Simulation summary

| formula | symmetry | functional | calculated band gap [eV] |
|---|---|---|---|
| silver metaborate | P2_1/c | HSE06 hybrid DFT | 2.72 |